DFT results

amorphous SiO2 with 4.1 OH per nm², reaction (O)2Si(OEt)2* + H2O → (O)2Si(OH)(OEt)* + EtOH (co-reactant's ligand exchange; following O-H* + Si(OEt)4 → O-Si(OEt)3* + EtOH and then O-H* + O-Si(OEt)3* → (O)2Si(OEt)2* + EtOH; the grafted Si is bonded to two O of the surface), 1.45 nm² cell by HSE06-D3(BJ)//r2SCAN+rVV10 with a ωB97M-V cluster correction (remark: r2SCAN+rVV10 missed its lab check on barriers; one patch of a glass that a learned potential made) -> activation energy Ea measured from the adsorbed state 1.38 eV, E(TS) − E(separated reactants) 0.91 eV, reverse barrier height measured from the adsorbed product state 1.31 eV